compound, symmetry, functional, remark, result
orthorhombic Ca₃Mg₄Si₄, Immm, r²SCAN, -, ρλ along the worst axis 301 ×10⁻¹⁶ Ω m²
monoclinic C₅H₈S₂, P2₁/c, r2SCAN+rVV10, -, slope of Eg versus pressure -83.1 meV/GPa; calculated band-gap deformation potential dE_g/d ln V 1.05 eV; calculated V(∂Eg^dir/∂V) 0.89 eV; bulk modulus (K) 12.7 GPa
tetragonal ordered MnRh₂Ga₀.₅Al₀.₅, P4/mmm, r²SCAN, -, zz component of the Rh electric-field-gradient tensor in its principal axis system 0.52 ×10²¹ V/m²; EFG asymmetry parameter η at the Rh site 0.57; zz component of the Ga electric-field-gradient tensor in its principal axis system 0.40 ×10²¹ V/m²; EFG asymmetry parameter η at the Ga site 0.18; Ga quadrupolar coupling constant CQ (absolute value) 1.66 MHz; highest ν_NQR(Ga) 0.835 MHz
orthorhombic SrCaMnSe₃, Cmcm, r2SCAN+rVV10, -, "hole effective mass along [001] 1.8 m_e; effective hole mass parallel to b 3.6 m_e; a-axis hole mass mh,a 15 m_e"
tetragonal Sr₂AgAu₂, P4/mbm, r²SCAN, -, NN Au–Au separation 2.86 Å; shortest Sr–Au distance 3.09 Å; shortest Ag–Au distance 3.16 Å
rhombohedral SrPuCl₆, R3̄, r2SCAN+rVV10 shifted to the HSE06 gap, -, static refractive index n(0) 1.78; ε∞ 3.17; real part of the complex refractive index at 589 nm 1.83; long-wavelength Δn 0.035; birefringence value (Δn) at λ = 589 nm 0.046; Abbe no. 21
C15H10AgN5O4, P21, r2SCAN+rVV10 shifted to the HSE06 gap, -, direct absorption edge (α = 1 μm⁻¹) 3.47 eV; calculated optical absorption onset relative to Eg 0.12 eV; direct absorption edge (α = 10 μm⁻¹) 3.80 eV; α_dir(589 nm) 0.00 per μm; ideal solar cell efficiency for a 0.5 μm thick absorber with direct absorption only 1.3 %
triclinic Ag₂SiTeS₄, P1, r2SCAN+rVV10, -, heat of formation -0.29 eV/atom
tetragonal TaNi₉Si₂, P4/mmm, r²SCAN, -, elastic shear modulus 111 GPa; elastic modulus (E) 289 GPa; negative ratio of transverse to axial strain 0.30; ρ_calc 9.67 g/cc; bulk modulus (K) 239 GPa; elastic anisotropy (universal index) 0.38
Ir2TaSi, Cmcm, r²SCAN, -, heat of formation -0.74 eV/atom
orthorhombic LiPrHf₂N₄, Cmcm, r²SCAN, -, average Bader volume per Li atom 2.4 Å³; average Bader volume per Pr atom 17.0 Å³; average Bader volume per Hf atom 10.7 Å³; average Bader volume per N atom 14.2 Å³
orthorhombic Sc₆Rh₅Si, Cmmm, r²SCAN, -, interband ε2 at 0.5 eV 98; interband ε2 at 0.75 eV 68; interband ε2 at 1 eV 44; interband ε2 at 1.25 eV 26; interband ε2 at 1.5 eV 15; interband ε2 at 2 eV 8.0
Tb2MnGa6, Fm-3m, r²SCAN, -, DOS(EF) 0.24 per eV per atom
triclinic NpO₂(NO₃)₂·3H₂O, P1̄, r2SCAN+rVV10, -, cell volume per atom 10.3 Å³/atom
RbHoMgCl6, P-31c, r2SCAN+rVV10 shifted to the HSE06 gap, 4f levels left out, direct absorption edge (α = 1 μm⁻¹) 6.93 eV; calculated optical absorption onset relative to Eg 0.05 eV; direct absorption edge (α = 10 μm⁻¹) 7.02 eV; α_dir(589 nm) 0.00 per μm; ideal solar cell efficiency for a 0.5 μm thick absorber with direct absorption only 0.0 %
tetragonal TbFe₂B₂, I4/mmm, r²SCAN, -, elastic shear modulus 67.2 GPa; elastic modulus (E) 173 GPa; negative ratio of transverse to axial strain 0.29; ρ_calc 8.03 g/cc; bulk modulus (K) 135 GPa; elastic anisotropy (universal index) 5.2
Yb₃Al₅O₁₂ garnet, -, r²SCAN, -, average Bader volume per Yb atom 11.7 Å³; average Bader volume per Al atom 3.4 Å³; average Bader volume per O atom 13.3 Å³
C12H21NO2, P-1, r2SCAN+rVV10, -, a-axis electron effective mass 1.8 m_e
monoclinic Y₂Pd₂Si, C2/c, r²SCAN, -, DOS(EF) 0.39 per eV per atom
monoclinic ZrPdPt₄, C2/m, r²SCAN, -, average partial charge on zirconium by Bader partitioning 1.92 e; average partial charge on palladium by Bader partitioning -0.06 e; average partial charge on platinum by Bader partitioning -0.46 e
rhombohedral SrMgAsBr, R3̄m, r2SCAN+SOC, -, valence-band spin splitting 0.00 meV; linear-in-k valence-band spin-splitting parameter 0.00 eV Å; magnitude of the conduction-band spin splitting 0.00 meV; conduction-band spin-splitting constant α 0.00 eV Å
rhombohedral Mn₃Ti₃S₈, R3̄m, r²SCAN, -, "volume dependence of the magnetic moment, ∂ln m/∂ln V 0.46; bulk modulus (K) 78.5 GPa"
tetragonal ThRh₂B₂C, I4/mmm, r²SCAN, -, unscreened intraband plasma energy 4.38 eV; smallest eigenvalue of the unscreened plasma frequency tensor 4.16 eV; lowest volume plasmon energy Ep 15.06 eV; solar absorptance of an opaque sample 49 %; daylight transmission at 10 nm thickness 20 %; width of the photon-energy range with hyperbolic dispersion 0.00 eV
monoclinic Pd₅Pt₂Ga₃, C2/m, r²SCAN, -, interband ε2 at 3 eV 12; interband ε2 at 5 eV 6.7